Task: estimate the r2SCAN result for Mg2MnH7 in Pmn2_1.
Answer: magnetic moment per atom 0.00 Bohr magnetons per atom

Task: estimate the r²SCAN+U result for Tl2MnPdF6 in P4/mmm.
Answer: largest site-resolved magnetic moment 4.17 Bohr magnetons, magnetization 0.00 T and energetic preference for ferromagnetism over the lowest-lying alternative ordering -206 meV per magnetic atom

Q: What does r²SCAN+rVV10 give for sodium trichlorostannate in R3c?
A: The formation enthalpy is -1.56 eV atom⁻¹.

Task: estimate the HSE06 result for Na3Mn2SbO6 in C2/m.
Answer: HSE06 band gap 2.72 eV

Q: What does PET-MAD, harmonic (on a structure that the potential relaxed and DFT didn't) give for SnGe4Te5 in R3m?
A: The lowest zone-center optical phonon frequency (MLIP, imaginary shown as negative) is 33 cm^-1, the ML-potential frequency of the top Gamma-point phonon excluding the LO shift is 183 cm^-1, the minimum phonon frequency over cell-doubling q-points with a machine-learned interatomic potential (negative values denote imaginary frequencies) is 19 cm^-1, the MLIP minimum phonon frequency ω_min (negative if imaginary, otherwise 0) is 0 cm^-1, the maximum phonon frequency (machine-learning potential) is 183 cm^-1 and the mean phonon frequency ⟨ω⟩ (MLIP) is 99 cm^-1.

Task: estimate the r²SCAN+U+rVV10 result for Cs2FeCrBr6 in Cc.
Answer: theoretical direct gap Eg^dir 1.33 eV

Task: estimate the r²SCAN+rVV10 result for bismuth sesquioxide in Pmn2_1.
Answer: theoretical band-gap energy 1.46 eV
Measurements on Bi2O3 (β) find a band gap of 2.75 eV (powder, particles about 150 nm).

Task: estimate the r2SCAN result for GdRhPtSi in Cmcm.
Answer: density 11.02 g cm⁻³, energy above the convex hull of competing phases -86 meV/atom, cohesive energy (E_coh) 6.22 eV atom⁻¹ and DOS at EF 0.33 per eV per atom